Calculated properties

The (001) facet of gamma-TiCu in P4/nmm (film 11.8 angstroms in thickness) was studied in GGA-PBE, where its work function equals 4.15 eV. Within DFT-LDA, a (001) slab of Rh2Al9 (thickness: approx. 9 Å) is found to have a work function of 4.30 eV. Within GGA-PBEsol, the (11-20) surface of CSi7 in R3m (9.1 Å film) is found to have a work function of 4.95 eV. Within GGA-PBE, Cl substituting for S in a sheet of GeS (1 in 16) is found to have a work function of 4.06 eV. The (10-10) facet of Hf2CO in R-3m (film 5.6 angstroms in thickness) was studied in GGA-PBE, where its work function equals 4.11 eV. The (100) surface of NiAl5 in C2/m (13.3 Å film) was studied in GGA-PBEsol, where its work function equals 4.17 eV. Within GGA-PBEsol, the (010) surface of ZrTiSi4 in Amm2 (3.6 Å film) is found to have a work function of 4.40 eV. The (0001) facet of alpha-boron in R-3m (film 12.5 angstroms in thickness) was studied in GGA-PBEsol, where its work function equals 4.81 eV. As measured, B (phase not stated) has a work function of 4.5 eV (photoelectric). The (001) facet of iridium oxide in Pa-3 (film 4.9 angstroms in thickness) was studied in GGA-PBEsol, where its work function equals 5.48 eV. Within GGA-PBE, the (11-20) surface of MoRuN2 in P63/mmc (4.3 Å film) is found to have a work function of 4.33 eV. Within DFT-LDA, the (110) surface of LaAlGe in I41md (7.7 Å film) is found to have a work function of 3.73 eV. The point defect Te(Sb)⁰ (site 1 of 3) in a sheet of InSb3Te6 (20-atom host supercell) was studied in PBE+D3 (remark: doubtful), where its work function equals 4.33 eV. The (001) facet of C54 titanium disilicide (film 10.7 angstroms in thickness) was studied in PBE+rVV10L, where its work function equals 3.76 eV. In the lab, TiSi2 (Fddd) shows a work function of 4 eV (approximate mid-value of reported values). Within DFT-LDA, the (110) surface of RuCoGa2 in P4/mmm (8.2 Å film) is found to have a work function of 5.10 eV. Within GGA-PBE, the (10-10) facet of BaTaS3 in P63/mmc (film 11.8 angstroms in thickness) is found to have a work function of 2.86 eV. The (010) surface of NiCu3 in C2/m (7.5 Å film) was studied in DFT-LDA, where its work function equals 4.79 eV. Within GGA-PBEsol, a 2D sheet of Hf2Zr2Se4Te3S (remark: doubtful) is found to have a work function of 5.02 eV. The (11-20) facet of TiHfCN in R3m (film 6.3 angstroms in thickness) was studied in GGA-PBEsol, where its work function equals 3.50 eV. The (0001) surface of hcp Zn in P63/mmc (20.9 Å film) was studied in GGA-PBE, where its work function equals 4.15 eV. In the lab, the (0001) surface of Zn (P63/mmc) shows a work function of 4.26 eV ((0001) face, photoelectric). The (10-10) surface of FeCo2Si6 in P-3m1 (9.8 Å film) was studied in GGA-PBE (remark: doubtful), where its work function equals 4.60 eV. Within optB86b-vdW, the (010) facet of PdNiGe2 in Pmn21 (film 5.6 angstroms in thickness) is found to have a work function of 4.67 eV. Within GGA-PBEsol, the (110) surface of CoAgAl2 in P4/mmm (4.0 Å film) is found to have a work function of 4.58 eV. Within r²SCAN, the (010) facet of TiPdSi2 in Pmc21 (film 14.3 angstroms in thickness) is found to have a work function of 4.71 eV. Within rVV10, a 2D sheet of Sn2Ge2H (fluorine replacing the outermost hydrogen) is found to have a work function of 7.41 eV.